AM05 gives Au<sub>Cu</sub> (site 1 of 2) in Cu<sub>6</sub>ZnGa in P-6m2 (1 in 18) (remark: doubtful: it includes the strain energy of another functional's geometry) a ΔE<sub>sub</sub> of 0.0 eV.

r2SCAN meta-GGA predicts that Si<sub>Ga</sub> (site 1 of 4) in Ga<sub>4</sub>AlP<sub>3</sub>As<sub>2</sub> in R3m (1 in 16) has a ΔE<sub>sub</sub> of 1.7 eV.

r2SCAN+rVV10 predicts that Zr<sub>Sc</sub> (site 2 of 4) in Sc<sub>6</sub>CoAg<sub>2</sub> in Amm2 (1 in 18) has a ΔE<sub>sub</sub> of -0.1 eV.

r2SCAN meta-GGA predicts that Zn<sub>Ga</sub> in Mg<sub>2</sub>Ir<sub>5</sub>GaB<sub>2</sub> in P4/mbm (1 in 4) has a ΔE<sub>sub</sub> of 0.7 eV.